Computed values

MgFeO2 [P4/mmm] by DFT (PBEsol) -> lattice parameter a 3.739 Å, cell length c 2.843 Å, density 4.686 g cm⁻³, average nearest-neighbor distance 1.989 Å
monoclinic NaV2S4 [P2/m] by MACE-MPA-0 (machine-learned potential) -> min. optical phonon freq. at Γ (imag. as negative) -90.72 cm^-1
cubic Ba2PSbTe6 [Fm-3m] by DFT (PBEsol) -> mean density of states in a window of roughly ±0.2 eV centred on EF 0.682 states/eV per atom
rhombohedral antimony trichloride [R-3] by PBE+D3(BJ) -> static dielectric constant 8.4 [lab value: SbCl3 (Pnma): static permittivity 5.3]